DFT results

Compound & System & Method & Remark & Result \\
\hline
the reaction MoO2(NH)Cl2* → MoO2(NH)Cl* + Cl* on Mo/N-terminated β-Mo2N(001) & - & rev-vdW-DF2 & this method missed its lab check & intrinsic activation energy of the surface step, from the adsorbed reactant 0.13 eV \\
MoOCl(a) → MoCl(a) + O(a) on the Mo(321) facet & - & rev-vdW-DF2 & this method missed its lab check & intrinsic activation energy of the surface step, from the adsorbed reactant 0.61 eV \\
CNH$_{2}$* → CNH* + H* step on the Si-terminated RhSi(011) slab (MnP prototype, axes b < a < c) & - & r²SCAN+rVV10//rev-vdW-DF2 & the same calculation in rev-vdW-DF2 missed its lab check & intrinsic activation energy of the surface step, from the adsorbed reactant 1.12 eV \\
the reaction PH* → H* + P* on Si-terminated hexagonal MoSi2(10-11) & - & optB88-vdW//rev-vdW-DF2 & the same calculation in rev-vdW-DF2 missed its lab check; the top lies below the separated reactants or products & intrinsic activation energy of the surface step, from the adsorbed reactant -0.02 eV \\
the reaction SiBrCl* → SiCl* + Br* on Si-terminated TaSi2(10-12) & - & rev-vdW-DF2 & this method missed its lab check & intrinsic activation energy of the surface step, from the adsorbed reactant 0.11 eV \\
CH$_{2}$NH$_{2}$(a) → CH$_{2}$NH(a) + H(a) on the Ru(0001) facet & - & r²SCAN+rVV10//rev-vdW-DF2 & the same calculation in rev-vdW-DF2 missed its lab check & intrinsic activation energy of the surface step, from the adsorbed reactant 1.15 eV \\
*CHCHCHC → *CCHCHC + *H on NbSi$_{2}$(10$\bar{1}$2) (Si-terminated) & - & optB88-vdW//rev-vdW-DF2 & the same calculation in rev-vdW-DF2 missed its lab check & intrinsic activation energy of the surface step, from the adsorbed reactant 0.86 eV \\
reaction Si(CH3)(N(C(CH3)(NCH(CH3)2))(CH(CH3)2))* → iPr-amd* + SiCH3* on Cu(111) & iPr-amd: N,N'-diisopropylacetamidinate & RPBE//rev-vdW-DF2 & - & intrinsic activation energy of the surface step, from the adsorbed reactant 0.73 eV \\
reaction TaCp(CO)4* → Ta(CO)4* + (Cp)* on Al-terminated Al3Ta(110) & - & r²SCAN+rVV10//rev-vdW-DF2 & the same calculation in rev-vdW-DF2 missed its lab check & intrinsic activation energy of the surface step, from the adsorbed reactant 0.91 eV; transition-state energy relative to the gas-phase reactant -0.02 eV \\
CCHCHO(a) → CHCHC(a) + O(a) on the Ir(111) facet & - & rev-vdW-DF2 & this method missed its lab check & intrinsic activation energy of the surface step, from the adsorbed reactant 1.51 eV \\
the reaction Ta(NH3)F3* → Ta(NH2)(HF)F2* on N-terminated ε-TaN(10-11) & - & optB88-vdW//rev-vdW-DF2 & the same calculation in rev-vdW-DF2 missed its lab check; the saddle has no imaginary mode on a rigid slab; a lower path, on which other bonds change too, may exist & intrinsic activation energy of the surface step, from the adsorbed reactant 2.00 eV \\
CH$_{2}$NH* dissociation to CH$_{2}$* + NH* on Mo$_{3}$Si(110)-Si & - & r²SCAN+rVV10//rev-vdW-DF2 & the same calculation in rev-vdW-DF2 missed its lab check & intrinsic activation energy of the surface step, from the adsorbed reactant 1.53 eV; transition-state energy relative to the gas-phase reactant -0.25 eV \\
elementary step Ir(CH$_{2}$CHCH$_{2}$)$_{3}$* → Ir(CH$_{2}$CHCH$_{2}$)$_{2}$(CH$_{2}$CHCH)* + H* on the Si-terminated (011) surface of IrSi (axes b < a < c) & - & r²SCAN+rVV10//rev-vdW-DF2 & the same calculation in rev-vdW-DF2 missed its lab check & intrinsic activation energy of the surface step, from the adsorbed reactant 1.03 eV; transition-state energy relative to the gas-phase reactant -1.60 eV \\
surface reaction C5H5* → cyclo[CCHCHCHCH]* + H* on RuAl(100) (Al termination) & - & optB88-vdW//rev-vdW-DF2 & the same calculation in rev-vdW-DF2 missed its lab check & intrinsic activation energy of the surface step, from the adsorbed reactant 1.67 eV \\
the reaction WO2Cl* → WO2* + Cl* on Si-terminated tetragonal WSi2(112) & - & RPBE//rev-vdW-DF2 & the saddle has no imaginary mode on a rigid slab; the surface itself rearranges & intrinsic activation energy of the surface step, from the adsorbed reactant 0.43 eV \\
SiBr$_{3}$* → SiBr$_{2}$* + Br* on the Si-terminated C54-TiSi$_{2}$(111) surface & - & r²SCAN+rVV10//rev-vdW-DF2 & the same calculation in rev-vdW-DF2 missed its lab check & intrinsic activation energy of the surface step, from the adsorbed reactant 0.13 eV \\
CH$_{3}$CHCHC(a) → CH$_{2}$CHCHC(a) + H(a) on the Rh(111) facet & - & rev-vdW-DF2 & this method missed its lab check & intrinsic activation energy of the surface step, from the adsorbed reactant 0.42 eV \\
reaction Sc(CH3)Cp2* → ScCp2* + CH3* on Al/Sc-terminated Al3Sc(111) & - & r²SCAN+rVV10//rev-vdW-DF2 & the same calculation in rev-vdW-DF2 missed its lab check; the barrier may be far too high, as the path may not begin at the reactant's lowest pose; the saddle is mainly another motion than the bond's breaking & intrinsic activation energy of the surface step, from the adsorbed reactant 0.76 eV \\
CH$_{3}$OH* → CH$_{3}$* + OH* reaction on nickel-terminated δ-Ni$_{2}$Si(100) (axes b < a < c) & - & RPBE//rev-vdW-DF2 & - & intrinsic activation energy of the surface step, from the adsorbed reactant 1.54 eV; transition-state energy relative to the gas-phase reactant 1.20 eV \\
*Al(CH$_{3}$)Cl$_{2}$ → *Al(CH$_{3}$)Cl + *Cl on Al$_{3}$Ti(110) (Al-terminated) & - & r²SCAN+rVV10//rev-vdW-DF2 & the same calculation in rev-vdW-DF2 missed its lab check & intrinsic activation energy of the surface step, from the adsorbed reactant 0.26 eV; transition-state energy relative to the gas-phase reactant -1.62 eV \\
SiCl$_{3}$CH$_{2}$CHCH$_{2}$* dissociation to CH$_{2}$CHCH$_{2}$* + SiCl$_{3}$* on CoSi$_{2}$(111)-Si & - & r²SCAN+rVV10//rev-vdW-DF2 & the same calculation in rev-vdW-DF2 missed its lab check & intrinsic activation energy of the surface step, from the adsorbed reactant 1.62 eV; transition-state energy relative to the gas-phase reactant 0.75 eV \\
reaction AlH(acac)* → Al(acac)* + H* on Al/Ni-terminated NiAl(110) & acac: acetylacetonate & rev-vdW-DF2 & this method missed its lab check & intrinsic activation energy of the surface step, from the adsorbed reactant 0.13 eV \\
decomposition of chemisorbed or physisorbed SiF$_{3}$ to surface-bound SiF$_{2}$ and F on Co/Si-terminated CoSi(100) & - & optB88-vdW//rev-vdW-DF2 & the same calculation in rev-vdW-DF2 missed its lab check & intrinsic activation energy of the surface step, from the adsorbed reactant 0.70 eV \\
dissociation of adsorbed AlH into adsorbed Al and adsorbed H on Al/Ir-terminated IrAl(110) & - & RPBE//rev-vdW-DF2 & an earlier saddle may be higher; only an estimate, as no saddle converged & intrinsic activation energy of the surface step, from the adsorbed reactant 0.48 eV \\